Relaxed structures from a DFT study of Sc on Si's site next to Si on C's site in SiC (P63mc)

They can include metastable forms and reference structures, such as a clean host or a free molecule. Learned potentials proposed many of the starting structures, and made any amorphous part.

A periodic cell (C199ScSi200, net moment 1 μB), relaxed in HSE06:
400
Lattice="15.3638 0 0 -7.6819 13.3055 0 0 0 20.1123" pbc="T T T"
Si 6.146 0.002 0
Si 9.218 0.002 0
Si -1.535 2.662 -0.002
Si 1.536 2.662 -0.002
Si 4.611 2.661 0
Si 7.682 2.661 -0.001
Si 10.753 2.661 -0.001
Si -3.071 5.323 0
Si 0 5.323 -0.001
Si 3.072 5.323 0
Si 6.147 5.321 -0.001
Si 9.217 5.321 -0.001
Si -4.608 7.984 -0.002
Si -1.536 7.983 -0.001
Si 1.536 7.983 -0.001
Si 4.608 7.984 -0.002
Si -3.073 10.643 -0.002
Si 0 10.643 0
Si 3.073 10.643 -0.002
C 0 0 1.882
C 3.071 -0.001 1.879
C 6.146 0.002 1.888
C 9.218 0.002 1.888
C 12.293 -0.001 1.879
C -1.535 2.662 1.882
C 1.536 2.662 1.882
C 4.611 2.66 1.888
C 7.682 2.661 1.888
C 10.753 2.66 1.888
C -3.072 5.323 1.884
C 0 5.323 1.885
C 3.072 5.323 1.884
C 6.148 5.321 1.888
C 9.217 5.321 1.888
C -4.608 7.984 1.882
C -1.536 7.983 1.885
C 1.536 7.983 1.885
C 4.608 7.984 1.882
C 7.682 7.985 1.879
C -6.146 10.645 1.882
C -3.073 10.643 1.882
C 0 10.643 1.884
C 3.073 10.643 1.882
C 6.146 10.645 1.882
Si 0 1.773 2.51
Si 3.07 1.772 2.507
Si 6.149 1.776 2.521
Si 9.215 1.776 2.521
Si 12.294 1.772 2.507
Si -1.536 4.435 2.513
Si 1.536 4.435 2.513
Si 4.607 4.436 2.511
Si 7.682 4.431 2.521
Si 10.757 4.436 2.511
Si -3.072 7.097 2.513
Si 0 7.096 2.514
Si 3.073 7.097 2.513
Si 6.146 7.1 2.507
Si 9.218 7.1 2.507
Si -4.61 9.758 2.51
Si -1.537 9.757 2.513
Si 1.537 9.757 2.513
Si 4.61 9.758 2.51
Si 7.682 9.759 2.51
Si -6.146 12.418 2.51
Si -3.076 12.417 2.507
Si 0 12.416 2.511
Si 3.076 12.417 2.507
Si 6.147 12.418 2.51
C 0 1.772 4.399
C 3.066 1.769 4.393
C 6.15 1.776 4.423
C 9.215 1.776 4.423
C 12.298 1.769 4.393
C -1.536 4.435 4.404
C 1.536 4.435 4.404
C 4.607 4.436 4.401
C 7.682 4.431 4.423
C 10.757 4.436 4.401
C -3.073 7.097 4.404
C 0 7.096 4.404
C 3.073 7.097 4.404
C 6.146 7.105 4.393
C 9.218 7.105 4.393
C -4.611 9.759 4.399
C -1.537 9.757 4.404
C 1.537 9.757 4.404
C 4.611 9.759 4.399
C 7.682 9.76 4.401
C -6.147 12.417 4.401
C -3.08 12.415 4.393
C 0 12.416 4.401
C 3.08 12.415 4.393
C 6.148 12.417 4.401
Si 0 -0.001 5.024
Si -1.533 2.659 5.021
Si 1.533 2.659 5.021
Si 4.595 2.658 5.01
Si 10.77 2.658 5.01
Si -3.071 5.323 5.026
Si 0 5.322 5.026
Si 3.071 5.323 5.026
Si 6.141 5.337 5.01
Si 9.223 5.337 5.01
Si -4.609 7.987 5.021
Si -1.536 7.983 5.026
Si 1.537 7.983 5.026
Si 4.609 7.987 5.021
Si 7.682 7.988 5.022
Si -6.146 10.645 5.024
Si -3.076 10.642 5.021
Si 0 10.642 5.026
Si 3.076 10.642 5.021
Si 6.147 10.645 5.024
Si -4.613 13.303 5.022
Si -1.546 13.294 5.01
Si 1.546 13.294 5.01
Si 4.613 13.303 5.022
Si 7.682 2.661 5.069
C -1.527 2.657 6.904
C 1.527 2.657 6.904
C 4.571 2.652 6.884
C 10.793 2.652 6.884
C -3.07 5.324 6.912
C 0 5.322 6.91
C 3.07 5.324 6.912
C 6.135 5.36 6.884
C 9.229 5.36 6.884
C -4.608 7.993 6.904
C -1.536 7.983 6.91
C 1.537 7.983 6.91
C 4.608 7.993 6.904
C 7.682 7.988 6.909
C -6.147 10.646 6.909
C -3.081 10.638 6.904
C 0 10.641 6.912
C 3.081 10.638 6.904
C 6.148 10.646 6.909
C -7.682 13.303 6.909
C -4.613 13.303 6.909
C -1.563 13.277 6.884
C 1.564 13.277 6.884
C 4.614 13.303 6.909
C 7.682 2.661 7.027
Si 7.682 0.74 7.512
Si 1.533 0.886 7.54
Si 4.602 0.883 7.537
Si 10.762 0.883 7.537
Si 13.831 0.886 7.54
Si 0 3.547 7.538
Si 3.047 3.549 7.544
Si 12.317 3.549 7.544
Si 6.018 3.622 7.512
Si 9.346 3.622 7.512
Si -1.533 6.211 7.542
Si 1.534 6.211 7.542
Si 4.596 6.232 7.544
Si 7.682 6.217 7.537
Si 10.768 6.232 7.544
Si -3.073 8.871 7.538
Si 0 8.867 7.542
Si 3.074 8.871 7.538
Si 6.145 8.874 7.54
Si 9.219 8.874 7.54
Si -4.612 11.529 7.54
Si -1.549 11.509 7.544
Si 1.549 11.509 7.544
Si 4.612 11.529 7.54
Si 7.682 11.531 7.54
Sc 7.682 2.661 9.307
C 7.682 0.591 9.366
C 1.532 0.885 9.433
C 4.609 0.887 9.431
C 10.755 0.887 9.431
C 13.832 0.885 9.433
C 3.012 3.548 9.431
C 12.352 3.548 9.431
C 0 3.551 9.427
C 5.889 3.696 9.366
C 9.475 3.696 9.366
C -1.53 6.213 9.431
C 1.53 6.213 9.431
C 7.682 6.209 9.431
C 4.579 6.262 9.431
C 10.785 6.262 9.431
C -3.07 8.869 9.427
C 0 8.863 9.431
C 3.07 8.869 9.427
C 6.145 8.876 9.433
C 9.219 8.876 9.433
C -4.613 11.529 9.433
C -1.567 11.479 9.431
C 1.567 11.479 9.431
C 4.614 11.529 9.433
C 7.682 11.531 9.433
Si -3.064 5.327 10.049
Si 3.064 5.327 10.049
Si 0 10.634 10.049
Si -1.511 2.66 10.055
Si 1.511 2.66 10.055
Si 4.547 2.675 10.05
Si 10.818 2.675 10.05
Si 0 5.323 10.052
Si 6.102 5.369 10.05
Si 9.262 5.369 10.05
Si -4.597 8.006 10.055
Si -1.536 7.983 10.052
Si 1.536 7.983 10.052
Si 4.597 8.006 10.055
Si 7.682 7.988 10.054
Si -3.086 10.623 10.055
Si 3.087 10.623 10.055
Si 6.149 10.646 10.055
Si 9.215 10.646 10.055
Si -1.555 13.244 10.05
Si 1.556 13.244 10.05
Si -4.613 13.303 10.054
Si 4.614 13.303 10.054
Si 7.682 13.302 10.055
Si 7.682 2.661 11.828
C -1.507 2.661 11.943
C 1.507 2.661 11.943
C 4.513 2.664 11.941
C 10.851 2.664 11.941
C -3.065 5.326 11.94
C 0 5.325 11.94
C 3.066 5.326 11.94
C 6.095 5.404 11.941
C 9.269 5.404 11.941
C -4.594 8.008 11.943
C -1.534 7.982 11.94
C 1.534 7.982 11.94
C 4.595 8.008 11.943
C 7.682 7.996 11.944
C -6.147 10.645 11.944
C -3.087 10.619 11.943
C 0 10.636 11.94
C 3.087 10.619 11.943
C 6.147 10.645 11.944
C -1.582 13.221 11.941
C 1.582 13.221 11.941
C -7.682 13.304 11.944
C -4.62 13.299 11.944
C 4.62 13.299 11.944
Si 5.925 1.647 12.603
Si 9.439 1.647 12.603
Si 0 1.771 12.577
Si 3.017 1.773 12.573
Si 12.347 1.773 12.573
Si -1.531 4.436 12.568
Si 1.531 4.436 12.568
Si 4.598 4.442 12.575
Si 10.767 4.442 12.575
Si 7.682 4.69 12.603
Si -3.069 7.101 12.568
Si 0 7.096 12.567
Si 3.07 7.101 12.568
Si 6.119 7.145 12.573
Si 9.245 7.145 12.573
Si -4.611 9.759 12.577
Si -1.539 9.752 12.568
Si 1.539 9.752 12.568
Si 4.612 9.759 12.577
Si 7.682 9.765 12.571
Si -6.152 12.415 12.571
Si -3.102 12.371 12.573
Si 0 12.405 12.575
Si 3.102 12.371 12.573
Si 6.152 12.415 12.571
C 0 1.772 14.469
C 3.06 1.771 14.467
C 6.115 1.756 14.484
C 9.249 1.756 14.484
C 12.304 1.771 14.467
C -1.535 4.435 14.463
C 1.536 4.435 14.463
C 4.609 4.435 14.468
C 10.755 4.435 14.468
C 7.682 4.471 14.484
C -3.073 7.097 14.463
C 0 7.096 14.461
C 3.073 7.097 14.463
C 6.142 7.109 14.467
C 9.222 7.109 14.467
C -4.611 9.758 14.469
C -1.537 9.757 14.463
C 1.537 9.757 14.463
C 4.611 9.758 14.469
C 7.682 9.761 14.464
C -6.148 12.417 14.464
C -3.081 12.409 14.467
C 0 12.419 14.468
C 3.082 12.409 14.467
C 6.148 12.417 14.464
Si 7.682 2.661 15.045
Si 0 -0.001 15.087
Si -1.531 2.662 15.089
Si 1.531 2.662 15.089
Si 4.592 2.662 15.096
Si 10.772 2.662 15.096
Si -3.07 5.324 15.084
Si 0 5.323 15.083
Si 3.071 5.324 15.084
Si 6.136 5.337 15.096
Si 9.228 5.337 15.096
Si -4.606 7.987 15.089
Si -1.535 7.983 15.083
Si 1.536 7.983 15.083
Si 4.606 7.987 15.089
Si 7.682 7.989 15.087
Si -6.146 10.645 15.087
Si -3.074 10.639 15.089
Si 0 10.642 15.084
Si 3.075 10.639 15.089
Si 6.147 10.645 15.087
Si -4.614 13.303 15.087
Si -1.544 13.29 15.096
Si 1.545 13.29 15.096
Si 4.615 13.303 15.087
C 7.682 2.661 16.948
C 0 0 16.972
C 3.072 -0.001 16.972
C 12.292 -0.001 16.972
C -1.535 2.663 16.974
C 1.535 2.663 16.974
C 4.604 2.662 16.978
C 10.76 2.662 16.978
C -3.071 5.323 16.972
C 0 5.323 16.97
C 3.072 5.323 16.972
C 6.142 5.326 16.978
C 9.222 5.326 16.978
C -4.607 7.984 16.974
C -1.536 7.983 16.97
C 1.536 7.983 16.97
C 4.607 7.984 16.974
C 7.682 7.985 16.972
C -6.146 10.645 16.972
C -3.072 10.643 16.974
C 0 10.643 16.972
C 3.072 10.643 16.974
C 6.146 10.645 16.972
C -1.538 13.301 16.978
C 1.538 13.301 16.978
Si 1.536 0.888 17.6
Si 4.608 0.886 17.601
Si 7.682 0.889 17.594
Si 10.756 0.886 17.601
Si 13.828 0.888 17.6
Si 6.147 3.547 17.594
Si 9.217 3.547 17.594
Si 0 3.55 17.601
Si 3.07 3.55 17.604
Si 12.294 3.55 17.604
Si -1.535 6.21 17.599
Si 1.535 6.21 17.599
Si 4.606 6.21 17.604
Si 7.682 6.211 17.601
Si 10.758 6.21 17.604
Si -3.071 8.869 17.601
Si 0 8.869 17.599
Si 3.071 8.869 17.601
Si 6.145 8.871 17.6
Si 9.219 8.871 17.6
Si -4.609 11.53 17.6
Si -1.536 11.528 17.604
Si 1.536 11.528 17.604
Si 4.609 11.53 17.6
Si 7.682 11.531 17.6
C 1.536 0.888 19.49
C 4.609 0.887 19.492
C 7.682 0.889 19.488
C 10.755 0.887 19.492
C 13.828 0.888 19.49
C 0 3.55 19.491
C 3.073 3.549 19.494
C 6.147 3.547 19.488
C 9.217 3.547 19.488
C 12.291 3.549 19.494
C -1.536 6.21 19.49
C 1.536 6.21 19.49
C 4.609 6.209 19.494
C 7.682 6.21 19.492
C 10.755 6.209 19.494
C -3.071 8.87 19.491
C 0 8.87 19.49
C 3.072 8.87 19.491
C 6.145 8.871 19.49
C 9.219 8.871 19.49
C -4.609 11.531 19.49
C -1.536 11.531 19.494
C 1.536 11.531 19.494
C 4.609 11.531 19.49
C 7.682 11.532 19.49
Si 0 0 20.11
Si 3.072 -0.001 20.109
Si 12.293 -0.001 20.109
Si 7.682 7.985 20.109
Si -6.145 10.645 20.11
Si 6.146 10.645 20.11

A periodic cell (C199ScSi200, charge +3), relaxed in DD-r2SCAN (15.1% exact exchange):
400
Lattice="15.3472 0 0 -7.6736 13.291 0 0 0 20.0951" pbc="T T T"
Si 3.069 0.001 0.006
Si 6.144 0 0.007
Si 9.214 0 0.002
Si 12.276 0.001 -0.002
Si 15.343 0 0.003
Si 1.533 2.661 0.003
Si 4.604 2.662 0.004
Si 7.676 2.663 0.004
Si 10.742 2.66 -0.001
Si 13.808 2.661 0.001
Si -0.002 5.318 -0.002
Si 9.207 5.317 -0.002
Si 12.276 5.317 -0.001
Si -1.532 7.97 0.002
Si 10.741 7.97 0.004
Si -3.067 10.629 0.007
Si 0.006 10.629 0.001
Si 9.205 10.631 0.004
C 3.068 0.001 1.893
C 6.14 -0.001 1.892
C 9.211 0 1.884
C 12.275 0.001 1.881
C 15.345 0 1.888
C 1.534 2.66 1.888
C 4.603 2.66 1.889
C 7.675 2.661 1.886
C 10.742 2.66 1.883
C 13.809 2.66 1.883
C -3.071 5.317 1.883
C -0.002 5.318 1.881
C 3.069 5.319 1.879
C 6.139 5.318 1.88
C 9.207 5.317 1.883
C -1.533 7.972 1.884
C 1.536 7.974 1.88
C 4.604 7.975 1.88
C 7.672 7.973 1.88
C 10.741 7.972 1.886
C -3.068 10.632 1.892
C 0.005 10.63 1.881
C 3.07 10.633 1.88
C 6.136 10.632 1.879
C 9.206 10.633 1.889
Si -0.007 1.776 2.501
Si 3.068 1.774 2.504
Si 6.143 1.776 2.503
Si 9.209 1.773 2.508
Si 12.274 1.773 2.507
Si -1.537 4.433 2.507
Si 1.534 4.439 2.5
Si 4.604 4.439 2.501
Si 7.673 4.433 2.508
Si 10.741 4.431 2.509
Si -3.07 7.087 2.508
Si 0.002 7.089 2.507
Si 3.07 7.091 2.505
Si 6.137 7.09 2.505
Si 9.206 7.087 2.508
Si -4.606 9.741 2.503
Si -1.527 9.742 2.501
Si 1.539 9.744 2.505
Si 4.602 9.745 2.505
Si 7.666 9.743 2.501
Si -6.142 12.405 2.504
Si -3.07 12.405 2.505
Si 0.008 12.401 2.501
Si 3.07 12.403 2.506
Si 6.131 12.402 2.5
C -0.006 1.776 4.394
C 3.067 1.774 4.413
C 6.141 1.775 4.395
C 9.208 1.772 4.401
C 12.274 1.773 4.4
C -1.537 4.433 4.4
C 1.534 4.441 4.39
C 4.603 4.44 4.391
C 7.672 4.433 4.401
C 10.741 4.432 4.402
C -3.069 7.089 4.401
C 0.002 7.09 4.398
C 3.07 7.091 4.397
C 6.137 7.089 4.399
C 9.206 7.089 4.401
C -4.605 9.744 4.395
C -1.525 9.742 4.389
C 1.54 9.744 4.396
C 4.603 9.745 4.397
C 7.665 9.743 4.391
C -6.142 12.406 4.413
C -3.073 12.407 4.415
C 0.009 12.399 4.389
C 3.07 12.403 4.398
C 6.129 12.401 4.39
Si 3.064 0.003 4.982
Si 6.16 -0.001 4.981
Si 9.214 0 5.011
Si 12.271 0.001 5.013
Si 15.323 0.001 4.985
Si 1.521 2.679 4.985
Si 4.612 2.677 4.986
Si 7.679 2.663 5.013
Si 10.741 2.661 5.018
Si 13.803 2.664 5.014
Si -0.004 5.322 5.013
Si 3.069 5.324 5.01
Si 6.141 5.321 5.014
Si 9.208 5.317 5.019
Si 12.274 5.317 5.018
Si -1.532 7.97 5.011
Si 1.537 7.974 5.015
Si 4.603 7.975 5.016
Si 7.67 7.971 5.014
Si 10.741 7.968 5.013
Si -3.058 10.615 4.981
Si 0.01 10.627 5.006
Si 3.071 10.631 5.015
Si 6.132 10.63 5.01
Si 9.196 10.616 4.986
C 12.268 -0.001 6.902
C 1.518 2.699 6.872
C 4.611 2.69 6.873
C 7.674 2.661 6.904
C 10.739 2.66 6.906
C 13.804 2.663 6.904
C -0.004 5.326 6.902
C 3.068 5.32 6.9
C 6.138 5.323 6.904
C 9.205 5.318 6.908
C 12.274 5.319 6.906
C -1.528 7.97 6.9
C 1.538 7.974 6.903
C 4.603 7.975 6.904
C 7.668 7.972 6.904
C 10.741 7.973 6.904
C -3.04 10.606 6.866
C 0.011 10.627 6.894
C 3.072 10.631 6.903
C 6.135 10.632 6.9
C 9.184 10.611 6.873
C -1.497 13.279 6.866
C 1.542 13.288 6.9
C 7.63 13.285 6.872
C 3.06 0.005 6.989
Si 1.379 0.976 7.435
Si 4.74 0.958 7.428
Si -4.599 11.365 7.428
Si 7.704 0.892 7.52
Si 10.742 0.89 7.531
Si 13.777 0.895 7.529
Si 9.209 3.549 7.534
Si -0.026 3.571 7.529
Si 3.065 3.561 7.518
Si 6.154 3.565 7.527
Si 12.267 3.55 7.533
Si -1.539 6.202 7.531
Si 1.532 6.206 7.531
Si 4.603 6.207 7.531
Si 7.672 6.203 7.534
Si 10.739 6.199 7.534
Si -3.059 8.831 7.52
Si 9.198 8.838 7.527
Si 0.007 8.854 7.528
Si 3.071 8.86 7.531
Si 6.134 8.859 7.531
Si -1.511 11.505 7.502
Si 1.544 11.516 7.528
Si 4.6 11.519 7.531
Si 7.657 11.514 7.518
Si 3.027 0.025 8.885
C 4.633 0.883 9.322
C -4.587 11.495 9.322
C 1.51 0.901 9.369
C 7.684 0.887 9.418
C 10.744 0.89 9.422
C 13.811 0.89 9.422
C -0.004 3.543 9.422
C 3.063 3.538 9.412
C 6.128 3.537 9.424
C 9.199 3.547 9.427
C 12.27 3.549 9.424
C -1.538 6.2 9.422
C 1.533 6.198 9.422
C 4.6 6.201 9.423
C 7.668 6.206 9.427
C 10.737 6.209 9.427
C -3.065 8.851 9.418
C 0.005 8.854 9.421
C 3.071 8.86 9.423
C 6.138 8.865 9.423
C 9.209 8.874 9.424
C -1.511 11.505 9.395
C 1.543 11.518 9.421
C 4.607 11.523 9.422
C 7.676 11.527 9.412
Si 12.272 0.001 10.047
Si 1.531 2.676 10.042
Si 4.589 2.662 10.02
Si 10.736 2.662 10.048
Si 13.8 2.666 10.047
Si -0.004 5.321 10.047
Si 3.066 5.322 10.043
Si 6.132 5.319 10.045
Si 9.202 5.32 10.05
Si 12.271 5.32 10.048
Si -1.524 7.964 10.046
Si 1.541 7.97 10.046
Si 4.603 7.975 10.045
Si 7.668 7.979 10.045
Si -3.018 10.601 10.005
Si 0.028 10.617 10.04
Si 3.077 10.63 10.046
Si 6.132 10.633 10.043
Si 9.197 10.645 10.02
Si -1.482 13.262 10.005
Si 1.55 13.287 10.046
Si 7.656 13.285 10.042
Si 7.671 2.662 10.05
Si 10.739 7.976 10.05
Sc -4.062 12.978 11.073
C 9.209 0.002 11.928
C 12.265 0.008 11.929
C 15.313 0.033 11.929
C 4.553 2.561 11.913
C 7.652 2.649 11.933
C 1.489 2.671 11.929
C 10.726 2.664 11.93
C 13.784 2.675 11.929
C -0.013 5.323 11.929
C 3.06 5.304 11.927
C 6.125 5.299 11.928
C 9.197 5.323 11.932
C 12.264 5.328 11.93
C -4.607 7.998 11.933
C -1.537 7.973 11.928
C 1.537 7.969 11.929
C 4.605 7.974 11.928
C 7.682 7.996 11.928
C 0.011 10.627 11.925
C 3.075 10.633 11.929
C 6.145 10.647 11.927
C -6.08 10.726 11.913
C -3.058 10.655 11.917
C -1.548 13.27 11.917
Si -0.05 1.801 12.571
Si 6.132 1.754 12.579
Si 9.201 1.774 12.566
Si 12.257 1.781 12.565
Si -1.553 4.444 12.565
Si 1.514 4.449 12.569
Si 4.579 4.415 12.565
Si 7.667 4.427 12.565
Si 10.733 4.436 12.564
Si -3.075 7.094 12.566
Si 0.001 7.09 12.565
Si 3.072 7.086 12.562
Si 6.134 7.092 12.564
Si 9.208 7.096 12.565
Si -1.509 9.73 12.559
Si 1.549 9.739 12.563
Si 4.608 9.746 12.562
Si -4.592 9.762 12.579
Si 7.675 9.776 12.565
Si 0.027 12.391 12.559
Si 3.069 12.403 12.565
Si 6.112 12.414 12.569
Si 2.956 1.807 12.66
Si -6.225 12.486 12.66
Si -2.843 12.274 12.872
C 4.599 4.416 14.445
C 7.67 4.427 14.45
C 10.738 4.433 14.45
C 3.072 7.083 14.448
C 6.14 7.088 14.447
C 9.209 7.093 14.45
C 1.539 9.744 14.449
C 4.61 9.747 14.448
C 7.684 9.759 14.445
C -0.012 1.779 14.457
C 3.054 1.769 14.499
C 6.133 1.757 14.463
C 9.204 1.772 14.451
C 12.27 1.776 14.451
C -1.541 4.435 14.451
C 1.529 4.426 14.453
C -3.071 7.092 14.451
C 0.001 7.087 14.451
C -1.532 9.742 14.451
C -4.594 9.76 14.463
C -6.143 12.42 14.499
C 0.006 12.405 14.451
C 3.072 12.405 14.451
C 6.14 12.412 14.453
C -3.021 12.377 14.642
Si 3.072 -0.001 15.131
Si 9.218 0.003 15.079
Si 12.274 0.006 15.078
Si 15.327 0.017 15.105
Si 1.51 2.667 15.105
Si 4.608 2.657 15.095
Si 7.676 2.66 15.081
Si 10.738 2.663 15.076
Si 13.797 2.667 15.081
Si -0.007 5.317 15.078
Si 3.066 5.314 15.076
Si 6.139 5.314 15.072
Si 9.206 5.318 15.075
Si 12.271 5.319 15.076
Si -4.604 7.972 15.081
Si -1.532 7.965 15.079
Si 1.537 7.971 15.075
Si 4.605 7.974 15.073
Si 7.675 7.976 15.072
Si -6.136 10.63 15.095
Si 0.009 10.628 15.08
Si 3.074 10.632 15.075
Si 6.139 10.637 15.076
Si 6.189 0.009 15.155
Si -3.052 10.585 15.155
C -0.004 0.005 16.973
C 3.07 0 16.991
C 6.158 0.006 17.007
C 9.211 0.001 16.959
C 12.278 0.002 16.957
C 1.528 2.659 16.973
C 4.604 2.655 16.967
C 7.673 2.658 16.961
C 10.74 2.66 16.956
C 13.808 2.661 16.96
C -0.002 5.315 16.957
C 3.069 5.314 16.954
C 6.136 5.315 16.952
C 9.206 5.318 16.954
C 12.275 5.318 16.956
C -4.604 7.975 16.961
C -1.535 7.972 16.959
C 1.536 7.973 16.954
C 4.604 7.975 16.952
C 7.673 7.978 16.952
C -6.136 10.634 16.967
C -3.065 10.613 17.007
C 0.001 10.632 16.958
C 3.071 10.633 16.954
C 6.141 10.635 16.954
Si 1.53 0.889 17.606
Si 4.61 0.889 17.611
Si 7.689 0.894 17.611
Si 10.745 0.889 17.587
Si 13.806 0.891 17.595
Si -0.008 3.548 17.595
Si 3.068 3.546 17.593
Si 6.141 3.547 17.591
Si 9.208 3.548 17.587
Si 12.273 3.547 17.588
Si -1.536 6.2 17.587
Si 1.533 6.202 17.585
Si 4.603 6.203 17.583
Si 7.672 6.204 17.582
Si 10.74 6.201 17.587
Si -3.068 8.843 17.611
Si 0.002 8.857 17.587
Si 3.07 8.86 17.584
Si 6.138 8.861 17.583
Si 9.207 8.858 17.591
Si -4.604 11.512 17.611
Si -1.525 11.513 17.611
Si 1.539 11.519 17.587
Si 4.604 11.52 17.585
Si 7.671 11.519 17.593
C 1.533 0.887 19.488
C 4.605 0.887 19.491
C 7.68 0.89 19.491
C 10.744 0.888 19.474
C 13.811 0.888 19.48
C -0.003 3.545 19.48
C 3.069 3.544 19.478
C 6.139 3.545 19.478
C 9.208 3.546 19.474
C 12.275 3.546 19.475
C -1.536 6.201 19.474
C 1.534 6.202 19.472
C 4.604 6.203 19.471
C 7.672 6.203 19.47
C 10.741 6.202 19.474
C -3.069 8.853 19.491
C 0 8.859 19.474
C 3.07 8.861 19.471
C 6.139 8.861 19.471
C 9.208 8.861 19.478
C -4.604 11.518 19.491
C -1.531 11.517 19.49
C 1.536 11.52 19.474
C 4.604 11.52 19.472
C 7.673 11.52 19.478
Si 3.069 5.32 20.091
Si 6.139 5.319 20.092
Si 1.536 7.974 20.091
Si 4.604 7.975 20.09
Si 7.671 7.974 20.092
Si 3.071 10.632 20.091
Si 6.136 10.632 20.091
